Computed values

formula & case & theory & remark & isotropic ⁷⁵As hyperfine coupling a [MHz] & axial ⁷⁵As hyperfine coupling b (A∥ = a + 2b) [MHz] \\
\hline
GaAs (gallium arsenide) & N–Ga complex (N$_{\mathrm{As}}$–Ga$_{\mathrm{As}}$), charge -1, spin 1/2, about C1 symmetry, nucleus: As with 4 Ga at 2.44 to 2.59 Å, 3.81 Å from the atom with the most spin & PBEsol on HSE06 geometries & the isotropic part lacks core polarization; in a test radical the isotropic part was over 25% off the all-electron value & 53.3 & 14.9 \\